First-principles data

C dangling bond (three Si back bonds) near the interface of SiO<sub>2</sub> with the polar faces of 4H-SiC, 0.8 Å into the 4H-SiC from interface 2, the C face, (000-1), of 4H-SiC against SiO2, total charge +1, reaction: C-H → bare C + H in a nearby bond; HISS (remark: one path at one site in one model; the same calculation in HSE06 missed its lab check); energy of the transition state relative to the neutral passivated site alone and a hole at the valence edge of 4H-SiC 3.01 eV